DFT results

* Na2SrCeCl8 [P2/m]: r2SCAN+rVV10 mean Bader basin volume (Na) 9.4 Å³, mean Bader basin volume (Sr) 19.3 Å³, mean Bader basin volume (Ce) 17.6 Å³, mean Bader basin volume (Cl) 35.5 Å³
* mercury sulfide (HgS) [P63/m]: r2SCAN+rVV10 mean Bader basin volume (Hg) 27.1 Å³, mean Bader basin volume (S) 27.8 Å³
* Ca3Co4Ga4 [I-43m]: r2SCAN mean Bader basin volume (Ca) 14.4 Å³, mean Bader basin volume (Co) 15.9 Å³, mean Bader basin volume (Ga) 23.4 Å³
* ordered BaZn2Ge0.5Si1.5 [P-4m2]: r2SCAN mean Bader basin volume (Ba) 24.7 Å³, mean Bader basin volume (Zn) 16.4 Å³, mean Bader basin volume (Ge) 22.7 Å³, mean Bader basin volume (Si) 23.4 Å³